{"compound": "AlSiCN", "space_group": "P3m1, #156", "system": "vanadium substitutional on silicon, substitution level 1/18", "method": "PBEsol", "net spin moment of the cell [μB]": 1, "largest spin moment on one atom [μB]": 0.729}
{"compound": "6H-ZnS", "system": "rhenium substitutional on zinc (site 1 of 3), substitution level 1/18", "method": "LDA", "remark": "doubtful: the moment doesn't fit the electron count, so bands are partly filled on this k-mesh", "net spin moment of the cell [μB]": 0.540, "largest spin moment on one atom [μB]": 0.218}
{"compound": "ordered chalcopyrite ZnSnP2", "system": "rhenium substitutional on zinc, substitution level 1/8", "method": "GAM", "remark": "doubtful", "net spin moment of the cell [μB]": 0.251, "largest spin moment on one atom [μB]": 0.088}
{"compound": "In2Ga3PAs4", "space_group": "Cm, #8", "system": "neutral arsenic vacancy defect (next to 2 Ga and 2 In), supercell size: 30 atoms", "method": "r2SCAN", "net spin moment of the cell [μB]": 0.995, "largest spin moment on one atom [μB]": 0.191}